Calculated properties

Q: What does r2SCAN+rVV10 give for TiO$_{2}$:Y (rutile, 2 Y_Ti + 1 V_O in 16 f.u.) (most stable of the configurations tested, unstressed P1 structure, axes as in ideal rutile with a ≤ b) (remark: not checked against measurements; the rutile cell is partly reconstructed; the rutile cell can't hold a distortion that may lower it; undoped rutile TiO2 comes out much too soft; includes local shifts around the defects)?
A: The mean polar displacement of Ti along a is 0.051 Å, the mean polar displacement of Ti along b is 0.043 Å and the mean polar displacement of Ti along c is 0.029 Å.

Q: What does ωB97X-D3(BJ) give for gaseous HfF2(OH)2⁻ (doublet, anion of: difluorodihydroxohafnium) (remark: the ion is at best metastable)?
A: The Hirshfeld spin population on each hydroxo ligand is 0.02.

Q: What does RPBE ΔSCF on r2SCAN+rVV10 geometries give for an F atom (bonded to Si of the surface; one of 3 alike) of reacted NF3 (split into N (on Ni and Si) and 3 × F (on Si)) on pristine (010) facet of Pnma NiSi (smallest lattice constant b) (adsorption density 0.89 nm⁻²) (remark: not checked against measurements; the thin slab distorts; the surface is metastable, as it has a lower form; other products may be lower)?
A: The core-level F 1s binding-energy shift (relative to F bonded to N in gaseous NF3, after adding the adsorbate-free surface's work function) is -5.11 eV.

Task: estimate the r2SCAN+rVV10 result for HexSH adsorbed on α-cristobalite SiO2(101) with 4.9 single silanols per nm² (coverage 0.61 per nm², intact).
Answer: deformation energy of the surface 0.07 eV, deformation energy of the adsorbate 0.02 eV, interaction energy of the deformed adsorbate and surface -0.91 eV and nonlocal dispersion term of the adsorption energy -0.39 eV

Q: What does DFT (PBEsol) give for Ta$_{2}$AlC MAX phase (P6$_{3}$/mmc, No. 194) (r2SCAN-relaxed structure)?
A: The product ρλ of resistivity and mean free path (constant mean free path, along a) is 10.0 ×10⁻¹⁶ Ω m², the product ρλ of resistivity and mean free path (constant mean free path, along c) is 43.2 ×10⁻¹⁶ Ω m² and the product ρλ of resistivity and mean free path (constant mean free path, from the conductivity's mean over directions) is 13.5 ×10⁻¹⁶ Ω m².

Task: estimate the r2SCAN+rVV10 with HSE06 band edges result for Ni on In's site in zinc-blende InAs (F-43m) (remark: a charge may not be stable; this method missed its lab check).
Answer: highest stable charge 0.00 e and lowest stable charge -1 e

Task: estimate the r2SCAN ΔSCF on r2SCAN+rVV10 geometries result for a surface Si atom (bonded to 4 Si; 2.8 Å below the surface's top heavy atom; one of 8 alike) of OH- and H-passivated Si(100)-2×1 (one of each per dimer, OH lining one side of the row and H the other).
Answer: core-level Si 2p3/2 binding energy (from the vacuum level, calibrated to one measured line) 103.48 eV, core-level Si 2p3/2 binding-energy shift (relative to the substrate's own line) -0.09 eV, initial-state part of the Si 2p3/2 shift (relative to the substrate's own line) -0.17 eV and final-state (screening) part of the Si 2p3/2 shift (relative to the substrate's own line) 0.08 eV

Task: estimate the HSE06 hybrid DFT result for a Si atom (bonded to 3 O at 1.55 to 1.58 Å; 2.5 Å from the defect's centre; 5.9 Å into the amorphous SiO2 from the interface) at an O vacancy (charge +2; 5.9 Å into the amorphous SiO2 from the interface) in a stack of amorphous Al$_{2}$O$_{3}$/amorphous SiO$_{2}$ heterostructure (remark: one small model of the interface).
Answer: intrinsic-atomic-orbital (IAO) charge of Si (ground state) 1.91 e

Task: estimate the HSE06 hybrid DFT result for a silicon vacancy defect (VSi) in zinc-blende SiGe (alloy with ordered site occupancies, energetically preferred defect structure taken separately for each charge) (remark: the spin is unsure; not checked against measurements).
Answer: lowest principal value of the elastic dipole (positive if it expands the crystal) (charge -1, Fermi level at the valence band top) -7.1 eV, middle principal value of the elastic dipole (positive if it expands the crystal) (charge -1, Fermi level at the valence band top) -7.1 eV and highest principal value of the elastic dipole (positive if it expands the crystal) (charge -1, Fermi level at the valence band top) -5.0 eV

Q: What does r2SCAN-D4//ωB97X-D3(BJ) give for the gas-phase abstraction Ru(CH2CHCHCH2)(PhEt) + OH → Ru(cyclo[C(CHCH3)CHCHCHCHCH])(CH2CHCHCH2) + H2O (PhEt: ethylbenzene) (remark: the same calculation in ωB97M-V missed its lab check on transition metals' reaction enthalpies)?
A: The reaction enthalpy at 298 K is -129.0 kJ/mol.

Q: What does ωB97M-V//ωB97X-D3(BJ) give for gaseous AsH2(OH) (name: hydroxyarsine) (remark: not checked against measurements; more diffuse functions might bind the anion more; the ion is at best metastable)?
A: The adiabatic electron affinity is -0.45 eV and the anion vertical detachment energy is 0.17 eV.

Task: estimate the r2SCAN meta-GGA result for an In atom (bonded to 6 O; 3.64 Å from the defect) at interstitial H (charge -1; as a hydroxyl; nearest metals Zn at 2.0 Å, In at 2.4 Å, In at 2.7 Å, In at 2.7 Å and In at 3.0 Å) in amorphous oxide of In and Zn in the atomic ratio 1:1 (remark: such values missed their lab check, which had only other elements; a learned potential made the glass; metals trap two of the electrons, and in HSE06 such forms are almost never as stable as charge +1).
Answer: quadrupole coupling C_Q of ¹¹⁵In -122 MHz and field-gradient asymmetry η 0.79